[ωB97M-V//r²SCAN+rVV10] hydroxylated low-cristobalite SiO2(101) with 4.9 non-geminal silanols per nm², etch step (*NH)2(*O)SiF + HF(g) → (*NH)(*O)SiF2···*NH2 (HF adding across the Si-N back bond; NH in place of two of the site's O neighbours), 1.63 nm² cell (remark: r2SCAN+rVV10 missed its lab check on barriers; a lower path may exist): forward activation barrier starting from the adsorbed reactant = 0.92 eV, ΔETS (relative to the separated reactants) = 0.47 eV, Ea,rev = 0.78 eV